{"formula": "amorphous-phase TiSi2O6", "case": "one HCl molecule, at one cell's bottleneck, in a ring of 1 Ti, 7 Si and 8 O atoms, centred 1.75 Å from the nearest atom of the undisturbed glass, closest contact H to O 1.73 Å, at the transition state", "xc": "r2SCAN+rVV10", "remark": "a learned potential made the glass; for the intact gas, which may also react with the glass", "maximum guest harmonic frequency in the frozen-host approximation [cm⁻¹]": 2620, "2nd highest harmonic frequency from the guest-only partial Hessian [cm⁻¹]": 680, "3rd highest harmonic normal-mode frequency of the gas species with the glass network fixed [cm⁻¹]": 380, "guest harm. vib. freq. (4th highest, glass fixed) [cm⁻¹]": 250, "guest harm. vib. freq. (5th highest, glass fixed) [cm⁻¹]": 220}
{"formula": "OH/H-terminated AlN(10-10) (one OH on each surface Al, one H on each surface N)", "case": "band of the antisymmetric Al-N stretch of NH bonded to three Al (one mode per cell) at the reacting site before the step O-H* + HfCl4 → O-HfCl3* + HCl, cell covering 0.9 square nanometres", "xc": "GGA-PBEsol", "remark": "not checked against measurements; less sure, as it couples to atoms that were held; rough, from few k-points", "IR band intensity per simulation cell (sum over both field directions parallel to the surface) [km/mol]": 280}
{"formula": "reaction Hf(CH3O)(MeCp)2(CH3)(NH3)* → Hf(CH3O)(MeCp)2(CH3)(NH2)* + H* on Hf/N-terminated HfN(100)", "xc": "rev-vdW-DF2", "remark": "this method puts whole depositions too far uphill", "ΔE of reaction with adsorbates at infinite separation [eV]": -0.23}
{"formula": "H-covered Si(110) with one adatom bound to each topmost Si", "case": "etch step Br2(g) → Br (on a further Si) + Br (on the site's own Si), with the surface's Si-Si parted, and Si-H formed (the first reaction of Br2 near the Si-H end group's bond of (*Si)(*SiH)2SiH), computational cell spanning 1.25 nm² in the surface plane", "xc": "RPBE//r2SCAN+rVV10", "remark": "not checked against measurements", "adsorption energy of the pre-reaction complex (negative if exothermic) [eV]": -0.01, "energy of the product state with respect to the non-interacting reactants [eV]": 0.08}